First-principles data

CaVRh2 (space group P4/mmm, No. 123) by r²SCAN => magnetisation 0.14 T, spin polarisation at Fermi level -3 %
Cs(Cl2)(NO3)2 (space group P-1, No. 2) by r²SCAN => electrons per atom (filled shells, O 2p) 4.4, band centre from the Fermi level (filled shells, O 2p) -3.38 eV